Simulation summary

Task: estimate the rev-vdW-DF2 result for ordered AlSe0.5S0.5 in Cm.
Answer: lowest optical phonon frequency at Γ (imaginary shown as negative) 138.1 cm^-1

Task: estimate the PET-OMat-S (machine-learned potential) result for FeNiAg2 intermetallic in P4mm.
Answer: lowest optical phonon frequency at Γ (imaginary shown as negative) 83.34 cm^-1

Q: What does PBEsol give for TaVW6 intermetallic in Cmmm?
A: The lowest optical phonon frequency at Γ (imaginary shown as negative) is 139.4 cm^-1.

Task: estimate the SevenNet-l3i5 (machine-learned potential) result for Pt5Cd in Cmmm.
Answer: lowest optical phonon frequency at Γ (imaginary shown as negative) 73.04 cm^-1

Task: estimate the MACE-MPA-0+D3(BJ) (machine-learned potential) result for C3H3BrN2O3 in P21/m.
Answer: lowest optical phonon frequency at Γ (imaginary shown as negative) -32.93 cm^-1

Task: estimate the MACE-MPA-0 (machine-learned potential) result for Ca3Sc2HfO9 (calcium scandium hafnium oxide) in P-3m1.
Answer: lowest optical phonon frequency at Γ (imaginary shown as negative) -191.7 cm^-1

Task: estimate the vdW-DF-cx result for Ti6Al2O (titanium aluminum oxide) in P-3m1.
Answer: lowest optical phonon frequency at Γ (imaginary shown as negative) 86.04 cm^-1

Q: What does WC give for a two-dimensional structure of WS2 (tungsten sulfide) (strained +1% along both in-plane axes)?
A: The lowest optical phonon frequency at Γ (imaginary shown as negative) is 289.8 cm^-1.

Task: estimate the HSE06 result for HfIrAu intermetallic in Cmcm.
Answer: lowest optical phonon frequency at Γ (imaginary shown as negative) 47.14 cm^-1

Task: estimate the Stillinger-Weber (force field) result for Zn5HgS6 (zinc mercury sulfide) in P1 (remark: doubtful: it relaxed to a cell whose proportions differ from the given one's by over 8%).
Answer: lowest optical phonon frequency at Γ (imaginary shown as negative) 67.77 cm^-1

Q: What does PET-OMAD-S+D3(BJ) (machine-learned potential) give for Hg2PbSiP4 in I-4?
A: The lowest optical phonon frequency at Γ (imaginary shown as negative) is 35.79 cm^-1.

Q: What does optB88-vdW give for a two-dimensional structure of K2O (potassium oxide)?
A: The lowest optical phonon frequency at Γ (imaginary shown as negative) is 133.3 cm^-1.

Task: estimate the PBEsol result for Fe2PtAlC (iron platinum aluminum carbide) in P4/mmm.
Answer: lowest optical phonon frequency at Γ (imaginary shown as negative) 31.32 cm^-1

Q: What does PET-OMat-S (machine-learned potential) give for Li2GeTe3 in Imm2?
A: The lowest optical phonon frequency at Γ (imaginary shown as negative) is 32.65 cm^-1.

Task: estimate the PBEsol result for NaMg2AlSe4 (sodium magnesium aluminum selenide) in I-42m.
Answer: lowest optical phonon frequency at Γ (imaginary shown as negative) 63.62 cm^-1

Task: estimate the PBEsol result for Na2PbSiSe4 in I-42m.
Answer: lowest optical phonon frequency at Γ (imaginary shown as negative) -30.88 cm^-1, orientationally averaged electronic relative permittivity εr,∞ 7.206, directionally averaged long-wavelength refractive index 2.684 and linear birefringence (e-ray index minus o-ray index) 0.573